Crystal  Space group  System  Method  Remark  Result
Co7 Ge6 Hf4  Im-3m  Ti dopant on a Hf site (TiHf), 1 in 8  TM  -  density of states within about 0.4 eV of the Fermi level 0.561 states/eV per atom
Cl2 Mn1 O2 Sn2  C2/m  ultrathin sheet, 1 layer  r²SCAN  not the ground state  largest spin moment on one atom 4.300 μB
BaZn2Sb2  P-3m1  (11-20) surface, 4.5 Å film  r²SCAN  -  mean distance to the nearest neighbour 2.790 Å; distance between the film's outermost nuclei 2.535 Å; shortest distance between two atoms 2.623 Å
β-ZnMoO4  -  P dopant on a Zn site (PZn), 1 in 4  r2SCAN+rVV10  doubtful: it includes the strain energy of another functional's geometry  substitution energy 1.70 eV
Al2 S1 Se2  I4_1md  As dopant on a S site (AsS), 1 in 6  HSE06  -  substitution energy 2.31 eV
BaAuAl6  P4/mmm  neutral Al interstitial, 32-atom cell  HISS  -  density of states within about 0.4 eV of the Fermi level 0.220 states/eV per atom
Li1 Na1 O4 Se1  I-4  N dopant on an O site (NO), 25% N  r2SCAN+rVV10  -  net spin moment of the cell 1 μB; largest spin moment on one atom 0.583 μB
ordered W0.5Mo0.5Ge2  P4/mmm  (110) surface, 7.0 Å film  r2SCAN+SOC  -  work function 4.39 eV
alpha-MoB2  P6/mmm  Br substituting for B, 1 in 16  LDA  doubtful: it includes the strain energy of another functional's geometry  substitution energy 6.15 eV
Fe3 Mn1 Nb4  Im-3m  -  HSE06  -  magnetic moment 0.62 μB per atom
P2 Pd8 Zn3  Cmmm  (010) surface, 12.7 Å film  r²SCAN  -  surface energy 1.34 J/m²
Pd4 Sr3 Y1  Cm  -  r²SCAN  -  volume 25.8 Å³ per atom
TlSbF6  C2/m  (100) surface, 7.6 Å film  HSE12s  -  electron affinity 3.72 eV
ordered Hf0.25Zr0.75SeH2  R3m  -  HSE06  -  formation energy -0.91 eV per atom
C2 Mo1 V1  -  (10-10)-oriented slab, about 10 Å thick  PBEsol  -  density of states within about 0.2 eV of the Fermi level 0.590 states/eV per atom
Ag7In6  R-3m  -  BEEF-vdW  doubtful: it includes the strain energy of another functional's geometry  formation energy 0.03 eV per atom
ordered AlP0.5Sb0.5  I-42d  S dopant on a Sb site (SSb), 1 in 10  PBEsol  doubtful  substitution energy -0.59 eV
Co1 Pt5  Cmmm  (010) surface, 11.6 Å film  r²SCAN  -  mean distance to the nearest neighbour 2.679 Å; distance between the film's outermost nuclei 9.592 Å; shortest distance between two atoms 2.641 Å
C5 Mo4 Si1 W2  P3m1  -  r2SCAN+SOC  -  formation energy -0.14 eV per atom
Cd1 Pb1 S2  Cm  Bi dopant on a Pb site (BiPb) (site 2 of 3), 8.33% Bi  optPBE-vdW  -  theoretical widest gap near the Fermi level 0.984 eV; theoretical gap between filled and empty levels 0.000 eV
CaLa2Te3  P-3m1  (10-10) surface, 15.5 Å film  v2-sregTM  -  work function 3.34 eV
Hg1 K1 Rb1 Te1  F-43m  Na dopant on a K site (NaK), 1 in 8  r²SCAN  -  lattice constant a 8.434 Å; mean distance from the doped site to its 8 nearest neighbours 3.535 Å; change in volume per atom -1.194 %
Mo3 S2 Se6 Ti1  P3m1  neutral S vacancy (VS) (site 1 of 2), 48-atom cell  r2SCAN+rVV10  -  mean outward shift of the defect site's first shell of neighbours -0.014 Å; largest shift of a host atom 0.088 Å
B4 Nb3  C2/m  Na dopant on a Nb site (NaNb) (12-fold site), 1 in 15  HSE12s  -  density of states within about 0.4 eV of the Fermi level 0.184 states/eV per atom
Fe8 Ga1  I4/mmm  neutral Ga-on-Fe antisite defect (GaFe) (14-fold site), 27-atom cell, Ga-rich  PBEsol  -  formation energy -0.16 eV
ordered Sn0.8Ge0.2S0.8Se1.2  P3m1  Bi dopant on a Sn site (BiSn) (site 2 of 4), 1 in 12  SevenNet-l3i5+D3(BJ) (machine-learned potential)  -  substitution energy 0.62 eV
ordered Cd0.8Hg0.2S0.2Se0.8  Imm2  -  Stillinger-Weber (force field)  without LO-TO splitting  highest zone-center phonon 352 cm⁻¹
Cu2 Gd1 In1  -  (110)-oriented slab, about 9 Å thick, with Hf for the outermost Gd  HSE06  -  work function 4.39 eV
Y2CuAl3  P3m1  (11-20) surface, 4.4 Å film  HSE06  -  density of states within about 0.2 eV of the Fermi level 0.609 states/eV per atom
Al3 As3 Ga3 P2 Sb1  Cm  -  LDA  -  theoretical band gap 1.04 eV
Al1 Au1  Pnma  -  LDA  -  density of states within about 0.4 eV of the Fermi level 0.238 states/eV per atom
double perovskite MgLa2ZrO6  -  Hf dopant on a Zr site (HfZr), 1 in 4  r²SCAN  -  theoretical widest gap near the Fermi level 4.818 eV; theoretical gap between filled and empty levels 4.818 eV